DFT results

The (001) surface of Rb2ZrCl2I4 [C2/m] (6.4 Å film) was studied in PET-OMat-S (machine-learned potential), where its surface energy γ equals 0.0 J m-2.
Within GGA-PBEsol, a W atom occupying an In lattice site (WIn) in chalcopyrite CuInSe2 [I-42d, no. 122] (1 of 10 replaced) is found to have a net spin magnetization integrated over the cell of 1.074 μ_B and a highest spin moment of any atom of 0.581 μ_B.
Zr substituting for Ca in Sr5Ca [Pmmn] (1 in 4) was studied in r2SCAN0, where its highest spin moment of any atom equals 1.481 μ_B.
Within HSE, the (110) surface plane of VAgAl2 [P4/mmm, no. 123] (7.8 Å thick film) is found to have a WF of 4.4 eV.
Within HSE, a Te atom occupying a S lattice site (TeS) (site 2 of 6) in Cd7S6Se [R3m, no. 160] (1 of 18 replaced) is found to have a calculated largest gap near EF of 1.743 eV and a calculated energy gap between occupied and unoccupied states of 1.743 eV.
Within v2-sregTM, a Mn atom occupying a Ni lattice site (MnNi) in NbNi2 [Fd-3m, no. 227] (1 of 16 replaced) is found to have a density of states within about 0.4 eV of the Fermi energy of 1.270 states/eV per atom, a spin polarization near EF of 4.11 %, a net spin magnetization integrated over the cell of 9.849 μ_B and a highest spin moment of any atom of 2.425 μ_B.
Within HSE, the (110) surface of Ru5GeSi4 [P4/mmm] (8.3 Å film) is found to have a WF of 4.9 eV.
A (001)-oriented slab of Ta4Au (~11 Å thick ({110} of the parent cubic lattice), outermost Ta replaced by Mo) was studied in BLYP, where its density of states within about 0.2 eV of the Fermi energy equals 0.882 states/eV per atom.